Computed values

ordered Cd₀.₅Zn₀.₅O (space group R3m) ((0001) biaxial strain, ε = +1%) was studied in PBE+D3(BJ) (remark: doubtful: the gap is so narrow that the bands may be crossed or inverted), where its computed band gap equals 0.0 eV.